Calculated properties

DFT (LDA) gives Li2V2Os2SnPb (P-4m2) (remark: doubtful: it includes the strain energy of another functional's geometry) an energy of mixing from LiVOsSn and LiVOsPb in the F-43m structure of -0.051 meV/atom.